Simulation summary

HISS predicts that the Au$_5$In$_2$(0 0 1) surface [C2/c] (t$_{film}$ = 15.0 Å) has a density of states within about 0.2 eV of the Fermi level of 0.257 states/eV per atom.
DFT (LDA) gives a (101) film of ScAgAs2 (about 11 Å thick (on the ordered crystal's own axes), with Pd for the outermost Ag) a density of states within about 0.2 eV of the Fermi level of 0.448 states/eV per atom.
HISS predicts that a (100) surface slab of RuIr$_2$Co (approximately 8 Å in thickness, {110}-oriented with respect to the parent tetragonal axes) has a density of states within about 0.2 eV of the Fermi level of 0.425 states/eV per atom, a spin polarisation near the Fermi level of -28.93 % and a largest spin moment on one atom of 2.379 μB.
rev-vdW-DF2 gives the WSi(1 1 0) surface [P4/nmm] (t$_{film}$ = 11.2 Å) a density of states within about 0.2 eV of the Fermi level of 0.458 states/eV per atom.
hybrid DFT (HSE06) predicts that the WPd$_3$(1 0 0) surface [I4/mmm] (t$_{film}$ = 3.8 Å) (remark: doubtful) has a density of states within about 0.2 eV of the Fermi level of 0.464 states/eV per atom.
DFT (r2SCAN) gives the (100) surface of Sr2Pd2Ag [P4/mbm] (11.1 Å film) a density of states within about 0.2 eV of the Fermi level of 0.381 states/eV per atom.
DFT-PBEsol gives a (11$\bar{2}$0) surface slab of LaHg$_2$ (ca. 8 Å thick, outermost mercury exchanged for gallium) a density of states within about 0.2 eV of the Fermi level of 0.855 states/eV per atom.
rVV10 gives an atomically thin sheet of NbMo$_3$S$_4$Se$_4$ [Cm] (layer number N = 1) a density of states within about 0.2 eV of the Fermi level of 0.364 states/eV per atom.
DFT-PBEsol gives the (100) surface of Ba6Mg2In [Fmmm] (12.1 Å film) a density of states within about 0.2 eV of the Fermi level of 1.208 states/eV per atom.
hybrid DFT (HSE06) predicts that the Zr$_3$NbN$_3$(1 1 0) surface [Cmcm] (t$_{film}$ = 12.6 Å) has a density of states within about 0.2 eV of the Fermi level of 0.477 states/eV per atom.
BLYP predicts that the LaYIrGa(0 1 0) surface [Amm2] (t$_{film}$ = 8.3 Å) has a density of states within about 0.2 eV of the Fermi level of 0.853 states/eV per atom.
optB88-vdW gives a (001) film of Mn4GeS8 (about 14 Å thick (on the ordered crystal's own axes), with Te for the outermost S) (remark: doubtful) a density of states within about 0.2 eV of the Fermi level of 0.515 states/eV per atom, a spin polarisation near the Fermi level of 19.96 % and a largest spin moment on one atom of 1.583 μB.
vdW-DF gives TiFe$_2$Rh [F$\bar{4}$3m] a density of states within about 0.2 eV of the Fermi level of 0.522 states/eV per atom, a mean Fermi velocity of 2.672 10⁵ m/s, a spin polarisation near the Fermi level of -49.58 % and a largest spin moment on one atom of 2.761 μB.
HISS gives the Sr$_4$Sb$_2$N(1 0 0) surface [I4/mmm] (t$_{film}$ = 12.6 Å) a density of states within about 0.2 eV of the Fermi level of 0.593 states/eV per atom.
DFT (r2SCAN) gives the Cr$_4$Ni(0 1 0) surface [Fmmm] (t$_{film}$ = 3.9 Å) a density of states within about 0.2 eV of the Fermi level of 0.975 states/eV per atom.
r2SCAN+SOC predicts that the Ti$_2$Ru(0 0 1) surface [Cmcm] (t$_{film}$ = 11.0 Å) has a density of states within about 0.2 eV of the Fermi level of 1.012 states/eV per atom.